Pm-3n W(100) on C2/c NdB3O6(10-1) by r2SCAN+rVV10 with HSE06 band edges (remark: this method failed a lab check: a barrier's change between two metals on one substrate; 4f levels left out) => Φ$_{Bn}$ 3.05 eV, Φ$_{Bp}$ 4.40 eV
Cr(110) on Y2O3(110) (bixbyite structure) by r2SCAN+rVV10 with HSE06 band edges => Φ$_{Bn}$ 1.46 eV
Pt3Sn(111) on ZrSiO4(101) (zircon structure) by r2SCAN+rVV10 with HSE06 band edges => Φ$_{Bn}$ 3.31 eV
YSb(100)/SrGeO$_{3}$(10-1) contact by r2SCAN+rVV10 with HSE06 band edges (remark: this method failed a lab check: a barrier's change between two metals on one substrate) => Φ$_{Bn}$ 0.80 eV, Φ$_{Bp}$ 4.47 eV
P42/mnm MoO2(100) on Pnma NdScO3(001) by r2SCAN+rVV10 with HSE06 band edges (remark: this method failed a lab check: a barrier's change between two metals on one substrate; 4f levels left out) => Φ$_{Bn}$ 3.57 eV, Φ$_{Bp}$ 2.55 eV
Ir(001) on Si-ended La2SiO5(010) (X1 oxyorthosilicate structure) by r2SCAN+rVV10 with HSE06 band edges => Φ$_{Bn}$ 2.89 eV
film of YNi$_{5}$ on AlGaN$_{2}$(0001) by r2SCAN with HSE06 band edges (remark: this method failed its lab check) => Φ$_{Bn}$ 2.22 eV, Φ$_{Bp}$ 1.96 eV
film of Ca(111) on fluorite-structured PbF$_{2}$(111) by r2SCAN+rVV10 with HSE06 band edges (remark: the interface didn't stay intact) => Φ$_{Bn}$ 2.42 eV
YNi on AlGaN2(0001) by r2SCAN with HSE06 band edges (remark: this method failed its lab check) => Φ$_{Bn}$ 1.00 eV, Φ$_{Bp}$ 3.19 eV
film of ScNi on H-terminated diamond(110) by r2SCAN with HSE06 band edges (remark: this method failed its lab check) => Φ$_{Bn}$ 4.33 eV, Φ$_{Bp}$ 0.97 eV
film of Pb on N-terminated diamond(111) by r2SCAN with HSE06 band edges (remark: this method failed its lab check) => Φ$_{Bn}$ 0.62 eV, Φ$_{Bp}$ 4.68 eV
NdCd(100)/Cs$_{2}$S(100) contact by r2SCAN+rVV10 with HSE06 band edges (remark: this method failed a lab check: a barrier's change between two metals on one substrate; 4f levels left out) => Φ$_{Bn}$ 0.40 eV, Φ$_{Bp}$ 2.81 eV